Calculated properties

[PET-OMat-S (machine-learned potential)] A15 V3Ga, uniaxial strain ∥ [001]: +0.75%: strain energy = 0.000 meV/atom, σ (uniaxial, tension positive) = -0.081 GPa
[GW (G0W0 from PBE)] GeSnO4 (space group C2): calculated electronic band gap = 4.5 eV